Computed values

DFT (PBEsol) predicts that Na2TlNbO4 in I-42m (-1% biaxial strain in the (001) plane) (remark: without LO-TO splitting) has a highest Γ-point phonon frequency of 796 cm-1.

hybrid DFT (HSE06) gives WNi4 in I4/m (remark: without LO-TO splitting) a highest Γ-point phonon frequency of 272 cm-1.

DFT (PBEsol) predicts that Ba3Sn2O7 in Cmmm (-1% biaxial strain in the (001) plane) (remark: without LO-TO splitting) has a highest Γ-point phonon frequency of 673 cm-1.

DFT (PBEsol) predicts that Ag2ScF5 in Immm (at 3 GPa) (remark: without LO-TO splitting) has a highest Γ-point phonon frequency of 533 cm-1.

DFT (PBEsol) gives ScRhPt2 in P4/mmm (+2% uniaxial strain along [100], other dimensions held) (remark: without LO-TO splitting) a highest Γ-point phonon frequency of 237 cm-1.

SevenNet-0 (machine-learned potential) gives Mo2AsP in Imm2 (remark: without LO-TO splitting) a highest Γ-point phonon frequency of 385 cm-1.

PET-OMAD-S (machine-learned potential) predicts that In3Ga3As2Bi4 in Pmm2 (remark: without LO-TO splitting) has a highest Γ-point phonon frequency of 207 cm-1.

DFT (r2SCAN) gives BaPt2In2 in I4/mmm (at 3 GPa) (remark: without LO-TO splitting) a highest Γ-point phonon frequency of 161 cm-1.

DFT (r2SCAN) predicts that BaCoO2 in Cmcm (remark: without LO-TO splitting) has a highest Γ-point phonon frequency of 626 cm-1.

hybrid DFT (HSE06) gives BAl2P3 in Immm (remark: without LO-TO splitting) a highest Γ-point phonon frequency of 364 cm-1.

DFT (PBEsol) predicts that L12 TiIr3 (at 5 GPa) (remark: without LO-TO splitting) has a highest Γ-point phonon frequency of 227 cm-1.

PET-OMAD-S (machine-learned potential) gives HgZn3Se2Te2 in Cm (remark: without LO-TO splitting) a highest Γ-point phonon frequency of 210 cm-1.

DFT (PBEsol) predicts that Hf3C2 in P-3m1 (on the lattice of Sc3C2) (remark: without LO-TO splitting) has a highest Γ-point phonon frequency of 555 cm-1.

DFT (r2SCAN) gives LaNiAl4Ge2 in R-3m (+1% biaxial strain in the (0001) plane) (remark: without LO-TO splitting) a highest Γ-point phonon frequency of 337 cm-1.

PET-OMat-S (machine-learned potential) gives TaRu3Ge2 in P4/mmm (-0.8% uniaxial strain along [001]) (remark: without LO-TO splitting) a highest Γ-point phonon frequency of 252 cm-1.

MACE-MPA-0 (machine-learned potential) predicts that HfMo2O in Cmmm (remark: doubtful: it relaxed to a cell whose proportions differ from the given one's by over 8%; without LO-TO splitting) has a highest Γ-point phonon frequency of 535 cm-1.